Simulation summary

gaseous Ti(NH2)3 (name: triamidotitanium) was studied in binary-encounter-Bethe (BEB) theory on Hartree-Fock orbitals with an ωB97M-V threshold (remark: not checked against measurements; Hartree-Fock's electronic state may differ from DFT's; may be too high, from the shift of the highest orbital), where its total electron-impact ionization cross section at 50 eV equals 12.8 Å², its total electron-impact ionization cross section at 70 eV equals 13.4 Å², its total electron-impact ionization cross section at 100 eV equals 12.9 Å², its total electron-impact ionization cross section at 200 eV equals 10.3 Å², its total electron-impact ionization cross section at 500 eV equals 6.08 Å² and its total electron-impact ionization cross section at 1000 eV equals 3.70 Å².
Within binary-encounter-Bethe (BEB) theory on Hartree-Fock orbitals with an ωB97M-V threshold, gaseous Fe(OH) (name: hydroxoiron) (remark: not checked against measurements; Hartree-Fock's electronic state may differ from DFT's; a ground state's spin is unsure) is found to have a total electron-impact ionization cross section at 50 eV of 5.11 Å², a total electron-impact ionization cross section at 70 eV of 5.40 Å², a total electron-impact ionization cross section at 100 eV of 5.38 Å², a total electron-impact ionization cross section at 200 eV of 4.60 Å², a total electron-impact ionization cross section at 500 eV of 2.97 Å² and a total electron-impact ionization cross section at 1000 eV of 1.89 Å².
Within binary-encounter-Bethe (BEB) theory on Hartree-Fock orbitals with an ωB97M-V threshold, gaseous Co(C2H4)2 (name: bis(ethylene)cobalt) (remark: not checked against measurements; its ionization threshold is unsure; Hartree-Fock's electronic state may differ from DFT's; spin-contaminated) is found to have a total electron-impact ionization cross section at 50 eV of 13.4 Å², a total electron-impact ionization cross section at 70 eV of 14.1 Å², a total electron-impact ionization cross section at 100 eV of 13.8 Å², a total electron-impact ionization cross section at 200 eV of 11.3 Å², a total electron-impact ionization cross section at 500 eV of 6.86 Å² and a total electron-impact ionization cross section at 1000 eV of 4.24 Å².
gaseous CoCp(CO)(N2) (name: carbonyl(cyclopentadienyl)(dinitrogen)cobalt) was studied in binary-encounter-Bethe (BEB) theory on Hartree-Fock orbitals with an ωB97M-V threshold (remark: not checked against measurements; its ionization threshold is unsure; Hartree-Fock's electronic state may differ from DFT's; a ground state's spin is unsure), where its total electron-impact ionization cross section at 50 eV equals 16.5 Å², its total electron-impact ionization cross section at 70 eV equals 18.2 Å², its total electron-impact ionization cross section at 100 eV equals 18.5 Å², its total electron-impact ionization cross section at 200 eV equals 15.7 Å², its total electron-impact ionization cross section at 500 eV equals 9.88 Å² and its total electron-impact ionization cross section at 1000 eV equals 6.18 Å².
Within binary-encounter-Bethe (BEB) theory on Hartree-Fock orbitals with an ωB97M-V threshold, gaseous ZrCl2(NEt2) (name: dichloro(diethylamido)zirconium) (remark: not checked against measurements; Hartree-Fock's electronic state may differ from DFT's) is found to have a total electron-impact ionization cross section at 50 eV of 21.5 Å², a total electron-impact ionization cross section at 70 eV of 22.8 Å², a total electron-impact ionization cross section at 100 eV of 22.1 Å², a total electron-impact ionization cross section at 200 eV of 17.5 Å², a total electron-impact ionization cross section at 500 eV of 10.2 Å² and a total electron-impact ionization cross section at 1000 eV of 6.17 Å².
Within binary-encounter-Bethe (BEB) theory on Hartree-Fock orbitals with an ωB97M-V threshold, gaseous BMeCl (name: chloro(methyl)boron) (remark: not checked against measurements) is found to have a total electron-impact ionization cross section at 50 eV of 7.67 Å², a total electron-impact ionization cross section at 70 eV of 8.02 Å², a total electron-impact ionization cross section at 100 eV of 7.70 Å², a total electron-impact ionization cross section at 200 eV of 5.96 Å², a total electron-impact ionization cross section at 500 eV of 3.43 Å² and a total electron-impact ionization cross section at 1000 eV of 2.06 Å².
gaseous Mo(allyl)2 (name: bis(allyl)molybdenum) was studied in binary-encounter-Bethe (BEB) theory on Hartree-Fock orbitals with an ωB97M-V threshold (remark: not checked against measurements; Hartree-Fock's electronic state may differ from DFT's; a ground state's spin is unsure), where its total electron-impact ionization cross section at 50 eV equals 20.2 Å², its total electron-impact ionization cross section at 70 eV equals 21.1 Å², its total electron-impact ionization cross section at 100 eV equals 20.3 Å², its total electron-impact ionization cross section at 200 eV equals 15.9 Å², its total electron-impact ionization cross section at 500 eV equals 9.28 Å² and its total electron-impact ionization cross section at 1000 eV equals 5.61 Å².
gaseous SiH(NMe2)3 (name: tris(dimethylamino)silane (3DMAS)) was studied in binary-encounter-Bethe (BEB) theory on Hartree-Fock orbitals with an ωB97M-V threshold (remark: not checked against measurements), where its total electron-impact ionization cross section at 50 eV equals 24.5 Å², its total electron-impact ionization cross section at 70 eV equals 26.2 Å², its total electron-impact ionization cross section at 100 eV equals 25.6 Å², its total electron-impact ionization cross section at 200 eV equals 20.4 Å², its total electron-impact ionization cross section at 500 eV equals 12.0 Å² and its total electron-impact ionization cross section at 1000 eV equals 7.24 Å².
gaseous SnH2(PMe3) (name: dihydrido(trimethylphosphine)tin) was studied in binary-encounter-Bethe (BEB) theory on Hartree-Fock orbitals with an ωB97M-V threshold (remark: not checked against measurements), where its total electron-impact ionization cross section at 50 eV equals 17.4 Å², its total electron-impact ionization cross section at 70 eV equals 17.5 Å², its total electron-impact ionization cross section at 100 eV equals 16.4 Å², its total electron-impact ionization cross section at 200 eV equals 12.3 Å², its total electron-impact ionization cross section at 500 eV equals 6.91 Å² and its total electron-impact ionization cross section at 1000 eV equals 4.12 Å².
gaseous Mo(N2) (name: (dinitrogen)molybdenum) was studied in binary-encounter-Bethe (BEB) theory on Hartree-Fock orbitals with an ωB97M-V threshold (remark: not checked against measurements; Hartree-Fock's electronic state may differ from DFT's), where its total electron-impact ionization cross section at 50 eV equals 8.72 Å², its total electron-impact ionization cross section at 70 eV equals 8.95 Å², its total electron-impact ionization cross section at 100 eV equals 8.61 Å², its total electron-impact ionization cross section at 200 eV equals 6.84 Å², its total electron-impact ionization cross section at 500 eV equals 4.06 Å² and its total electron-impact ionization cross section at 1000 eV equals 2.48 Å².
gaseous BMe(NH2) (name: amido(methyl)boron) was studied in binary-encounter-Bethe (BEB) theory on Hartree-Fock orbitals with an ωB97M-V threshold (remark: not checked against measurements), where its total electron-impact ionization cross section at 50 eV equals 7.26 Å², its total electron-impact ionization cross section at 70 eV equals 7.63 Å², its total electron-impact ionization cross section at 100 eV equals 7.37 Å², its total electron-impact ionization cross section at 200 eV equals 5.79 Å², its total electron-impact ionization cross section at 500 eV equals 3.37 Å² and its total electron-impact ionization cross section at 1000 eV equals 2.04 Å².
gaseous GeMe (name: methylgermanium) was studied in binary-encounter-Bethe (BEB) theory on Hartree-Fock orbitals with an ωB97M-V threshold (remark: not checked against measurements), where its total electron-impact ionization cross section at 50 eV equals 7.50 Å², its total electron-impact ionization cross section at 70 eV equals 7.38 Å², its total electron-impact ionization cross section at 100 eV equals 6.77 Å², its total electron-impact ionization cross section at 200 eV equals 4.96 Å², its total electron-impact ionization cross section at 500 eV equals 2.74 Å² and its total electron-impact ionization cross section at 1000 eV equals 1.62 Å².
Within binary-encounter-Bethe (BEB) theory on Hartree-Fock orbitals with an ωB97M-V threshold, gaseous PtMe2(cod) (name: (1,5-cyclooctadiene)dimethylplatinum) (remark: not checked against measurements; Hartree-Fock's electronic state may differ from DFT's) is found to have a total electron-impact ionization cross section at 50 eV of 29.3 Å², a total electron-impact ionization cross section at 70 eV of 31.1 Å², a total electron-impact ionization cross section at 100 eV of 30.3 Å², a total electron-impact ionization cross section at 200 eV of 24.1 Å², a total electron-impact ionization cross section at 500 eV of 14.2 Å² and a total electron-impact ionization cross section at 1000 eV of 8.62 Å².
Within binary-encounter-Bethe (BEB) theory on Hartree-Fock orbitals with an ωB97M-V threshold, gaseous WS (name: tungsten monosulfide) (remark: not checked against measurements; its ionization threshold is unsure; Hartree-Fock's electronic state may differ from DFT's; a ground state's spin is unsure) is found to have a total electron-impact ionization cross section at 50 eV of 8.95 Å², a total electron-impact ionization cross section at 70 eV of 8.92 Å², a total electron-impact ionization cross section at 100 eV of 8.31 Å², a total electron-impact ionization cross section at 200 eV of 6.27 Å², a total electron-impact ionization cross section at 500 eV of 3.57 Å² and a total electron-impact ionization cross section at 1000 eV of 2.14 Å².
gaseous AlMe(OMe) (name: methoxo(methyl)aluminium) was studied in binary-encounter-Bethe (BEB) theory on Hartree-Fock orbitals with an ωB97M-V threshold (remark: not checked against measurements), where its total electron-impact ionization cross section at 50 eV equals 10.1 Å², its total electron-impact ionization cross section at 70 eV equals 10.5 Å², its total electron-impact ionization cross section at 100 eV equals 10.1 Å², its total electron-impact ionization cross section at 200 eV equals 7.96 Å², its total electron-impact ionization cross section at 500 eV equals 4.64 Å² and its total electron-impact ionization cross section at 1000 eV equals 2.80 Å².
Within binary-encounter-Bethe (BEB) theory on Hartree-Fock orbitals with an ωB97M-V threshold, gaseous IrCp(py) (name: (cyclopentadienyl)(pyridine)iridium) (remark: not checked against measurements; Hartree-Fock's electronic state may differ from DFT's) is found to have a total electron-impact ionization cross section at 50 eV of 26.9 Å², a total electron-impact ionization cross section at 70 eV of 28.6 Å², a total electron-impact ionization cross section at 100 eV of 28.0 Å², a total electron-impact ionization cross section at 200 eV of 22.4 Å², a total electron-impact ionization cross section at 500 eV of 13.2 Å² and a total electron-impact ionization cross section at 1000 eV of 8.06 Å².